When Sc₂CuSe in Cmcm, No. 63 is calculated with r2SCAN+rVV10, the elongation of the equilibrium crystal shape is 1.02, the equilibrium crystal shape (ECS) flatness is 1.952, the Wulff area ratio A_{hkl}/A_total for the dominant form is 49 %, the Wulff-averaged surface energy is 0.85 J/m², the nanoparticle formation energy (size 5 nm) is -0.895 eV atom⁻¹ and the Wadell sphericity of the Wulff polyhedron is 0.80.

When CsPO₂NH in R-3, No. 148 is calculated with r2SCAN, the elongation of the equilibrium crystal shape is 1.02, the equilibrium crystal shape (ECS) flatness is 1, the Wulff area ratio A_{hkl}/A_total for the dominant form is 52 %, the Wulff-averaged surface energy is 0.26 J/m², the nanoparticle formation energy (size 5 nm) is -1.648 eV atom⁻¹ and the Wadell sphericity of the Wulff polyhedron is 0.922.

When Ba2Ni2Ga in R-3m is calculated with r2SCAN+rVV10, the elongation of the equilibrium crystal shape is 1, the equilibrium crystal shape (ECS) flatness is 1.91, the Wulff area ratio A_{hkl}/A_total for the dominant form is 41 %, the Wulff-averaged surface energy is 0.55 J/m², the nanoparticle formation energy (size 5 nm) is -0.111 eV atom⁻¹ and the Wadell sphericity of the Wulff polyhedron is 0.86.

We ran r2SCAN on HoNiSi2 in Cmcm and found that its elongation of the equilibrium crystal shape is 1.16, its equilibrium crystal shape (ECS) flatness is 1.01, its Wulff area ratio A_{hkl}/A_total for the dominant form is 49 %, its Wulff-averaged surface energy is 1.55 J/m², its nanoparticle formation energy (size 5 nm) is -0.686 eV atom⁻¹ and its Wadell sphericity of the Wulff polyhedron is 0.95.

We ran r2SCAN on cubic Laves phase NbCo₂ and found that its elongation of the equilibrium crystal shape is 1, its equilibrium crystal shape (ECS) flatness is 1, its Wulff-averaged surface energy is 2.74 J/m², its nanoparticle formation energy (size 5 nm) is 0.202 eV atom⁻¹ and its Wadell sphericity of the Wulff polyhedron is 0.98.

When MoCoGe in Pnma, No. 62 is calculated with r2SCAN, the elongation of the equilibrium crystal shape is 1.01, the equilibrium crystal shape (ECS) flatness is 1.01, the Wulff-averaged surface energy is 1.858 J/m² and the nanoparticle formation energy (size 5 nm) is 0.139 eV atom⁻¹.

We ran r2SCAN on Ti₅In₂C₃ in R-3m, No. 166 and found that its elongation of the equilibrium crystal shape is 1, its equilibrium crystal shape (ECS) flatness is 1.01, its Wulff area ratio A_{hkl}/A_total for the dominant form is 38 %, its Wulff-averaged surface energy is 1.957 J/m², its nanoparticle formation energy (size 5 nm) is -0.623 eV atom⁻¹ and its Wadell sphericity of the Wulff polyhedron is 0.91.

We ran r2SCAN on corundum-type Mg₄Ta₂O₉ and found that its elongation of the equilibrium crystal shape is 1, its equilibrium crystal shape (ECS) flatness is 1.05, its Wulff area ratio A_{hkl}/A_total for the dominant form is 45 %, its Wulff-averaged surface energy is 1.31 J/m², its nanoparticle formation energy (size 5 nm) is -2.983 eV atom⁻¹ and its Wadell sphericity of the Wulff polyhedron is 0.92.